First-principles data

When Au(Pd) (site 2 of 5) in CaPd₁₂Sn₃ [P4/mmm, #123] (4.17% Au doping) is calculated with r2SCAN meta-GGA, the near-Fermi-level density of states (DOS, window half-width ≈ 0.4 eV) is 0.402 states/eV per atom.
When Mg4Ag5AuInHg [P2/m] is calculated with DFT (PBEsol), the near-Fermi-level density of states (DOS, window half-width ≈ 0.4 eV) is 0.240 states/eV per atom, the Γ-point frequency of the computational cell's topmost phonon branch is 242.8 cm⁻¹ and the enthalpy of mixing ΔH_mix from the P2/m end members Mg₄Ag₆InHg and Mg₄Au₆InHg is -1.747 meV per atom.
When neutral In(Sn) in SnIn₂GeP₄ [Fmm2, #42] (32-atom simulation cell) is calculated with SOGGA, the near-Fermi-level density of states (DOS, window half-width ≈ 0.4 eV) is 0.180 states/eV per atom.
We ran r2SCAN meta-GGA on V₂GaC [P6₃/mmc, #194] and found that its near-Fermi-level density of states (DOS, window half-width ≈ 0.4 eV) is 0.556 states/eV per atom.
We ran DFT (PBEsol) on Cr substituting for V in Zr2VAuN [P4/mmm] (12.5% Cr) (remark: doubtful) and found that its near-Fermi-level density of states (DOS, window half-width ≈ 0.4 eV) is 0.665 states/eV per atom, its spin polarization near the Fermi level is -2.21 %, its total spin moment ms of the cell is 0.625 μ_B and its largest atomic spin magnetic moment is 0.764 μ_B.
We ran HSE06 hybrid DFT on RhAgCu₅Al [Pmm2, #25] and found that its near-Fermi-level density of states (DOS, window half-width ≈ 0.4 eV) is 0.298 states/eV per atom.
We ran HSEsol on P(C) (next to 3 Hf and 3 Nb) in HfTaNb₂C₄ [R3m, #160] (site fraction 1/16) and found that its near-Fermi-level density of states (DOS, window half-width ≈ 0.4 eV) is 0.222 states/eV per atom.
When Sn₅HgSe₆ [C2/m, #12] is calculated with DFT (PBEsol), the near-Fermi-level density of states (DOS, window half-width ≈ 0.4 eV) is 0.295 states/eV per atom.
When neutral V(Si) (next to 1 Ge and 3 Sn) in SnGeSi₃ [C2/m, #12] (30-atom simulation cell) is calculated with DFT-LDA, the near-Fermi-level density of states (DOS, window half-width ≈ 0.4 eV) is 0.177 states/eV per atom.
When FeIrO₄ [I4₁md, #109] is calculated with mBEEF, the near-Fermi-level density of states (DOS, window half-width ≈ 0.4 eV) is 0.365 states/eV per atom and the largest atomic spin magnetic moment is 1.218 μ_B.
We ran r2SCAN meta-GGA on N(C) (site 2 of 2) in Si₄C₃Ge [Pmm2, #25] (16.7% N doping) and found that its near-Fermi-level density of states (DOS, window half-width ≈ 0.4 eV) is 0.134 states/eV per atom.
We ran HSE06 hybrid DFT on Ga12Al4AsN13P2 [Pm] (close pair) and found that its near-Fermi-level density of states (DOS, window half-width ≈ 0.4 eV) is 0.026 states/eV per atom.
We ran WC on ZrTiFe₂H₂ [C2/m, #12] and found that its near-Fermi-level density of states (DOS, window half-width ≈ 0.4 eV) is 0.667 states/eV per atom.
We ran optB88-vdW on Cl(Se) (site 2 of 4) in TiHf₂TaSe₈ [P2/m, #10] (site fraction 1/16) (remark: doubtful: a reported test of magnetic order or of stability may not show what is said of it) and found that its near-Fermi-level density of states (DOS, window half-width ≈ 0.4 eV) is 0.335 states/eV per atom.
We ran rVV10 on TaMo₃Se₄S₂Te₂ [Cm, #8] and found that its near-Fermi-level density of states (DOS, window half-width ≈ 0.4 eV) is 0.371 states/eV per atom and its enthalpy of mixing ΔH_mix from the Cm end members TaMo₃Se₆Te₂ and TaMo₃S₆Te₂ is -0.237 meV per atom.
We ran r2SCAN meta-GGA on neutral v(V) (14-fold site) in V₆Ge₂P [P31m, #157] (27-atom simulation cell) and found that its near-Fermi-level density of states (DOS, window half-width ≈ 0.4 eV) is 0.744 states/eV per atom.
We ran DFT (PBEsol) on a neutral Cu-on-Ge antisite in CuAlGe [F-43m] (24-atom cell) and found that its near-Fermi-level density of states (DOS, window half-width ≈ 0.4 eV) is 0.288 states/eV per atom.
We ran r2SCAN meta-GGA on N(O) (next to 2 Ir) in Ba₃CaIr₂O₉ [P3̄m1, #164] (11.1% N doping) and found that its near-Fermi-level density of states (DOS, window half-width ≈ 0.4 eV) is 0.209 states/eV per atom, its spin polarization near the Fermi level is -32.64 %, its total spin moment ms of the cell is 0.998 μ_B and its largest atomic spin magnetic moment is 0.209 μ_B.
We ran r²SCAN+D3(BJ) on TaSn3S4Se4 [Pm] and found that its near-Fermi-level density of states (DOS, window half-width ≈ 0.4 eV) is 0.215 states/eV per atom.
When S(Se) in YScSe₂ [R3̄m, #166] (site fraction 1/14) is calculated with r²SCAN+D3(BJ)-ATM, the near-Fermi-level density of states (DOS, window half-width ≈ 0.4 eV) is 0.495 states/eV per atom.
When Ge(C) (site 5 of 8) in TaSiC₂ [Cm, #8] (site fraction 1/24) is calculated with r2SCAN meta-GGA, the near-Fermi-level density of states (DOS, window half-width ≈ 0.4 eV) is 0.331 states/eV per atom.
When Sb(As) in La₅In₂As [I4/mcm, #140] (site fraction 1/4) is calculated with DFT-LDA, the near-Fermi-level density of states (DOS, window half-width ≈ 0.4 eV) is 1.014 states/eV per atom.
We ran HSEsol on neutral Sn(La) in LaSnSe [P4/nmm, #129] (24-atom simulation cell) and found that its near-Fermi-level density of states (DOS, window half-width ≈ 0.4 eV) is 0.346 states/eV per atom.
When Co(Rh) (14-fold site) in Rh₃NiAl₄ [P4/mmm, #123] (site fraction 1/12) is calculated with r2SCAN meta-GGA, the near-Fermi-level density of states (DOS, window half-width ≈ 0.4 eV) is 0.362 states/eV per atom.
We ran HSE12 on neutral V(In) in Ti₂InN [R3m, #160] (28-atom simulation cell) and found that its near-Fermi-level density of states (DOS, window half-width ≈ 0.4 eV) is 0.394 states/eV per atom.
We ran HSEsol on SrLaRu₂Ge₂ [P4mm, #99] and found that its near-Fermi-level density of states (DOS, window half-width ≈ 0.4 eV) is 0.519 states/eV per atom.
We ran DFT-LDA on Li₂NiCuO₄ [P2/m, #10] and found that its near-Fermi-level density of states (DOS, window half-width ≈ 0.4 eV) is 0.199 states/eV per atom.
When Fe substituting for Pt (site 5 of 5) in Pt5Se9Te [P1] (1 in 10) is calculated with rVV10, the near-Fermi-level density of states (DOS, window half-width ≈ 0.4 eV) is 0.341 states/eV per atom, the spin polarization near the Fermi level is -20.75 %, the total spin moment ms of the cell is 0.931 μ_B and the largest atomic spin magnetic moment is 1.001 μ_B.
When rock-salt InAs [Fm-3m] is calculated with DFT (PBEsol), the near-Fermi-level density of states (DOS, window half-width ≈ 0.4 eV) is 0.552 states/eV per atom.
When Co₄NiSi₅ [P4/m, #83] is calculated with HSE06 hybrid DFT, the near-Fermi-level density of states (DOS, window half-width ≈ 0.4 eV) is 0.273 states/eV per atom, the spin polarization near the Fermi level is -47.76 % and the largest atomic spin magnetic moment is 0.900 μ_B.
We ran DFT-LDA on PtTeSe₂S₂ [P1, #1] and found that its near-Fermi-level density of states (DOS, window half-width ≈ 0.4 eV) is 0.325 states/eV per atom.
When SrMg₉Pd₃ [P1̄, #2] is calculated with r2SCAN meta-GGA, the near-Fermi-level density of states (DOS, window half-width ≈ 0.4 eV) is 0.423 states/eV per atom.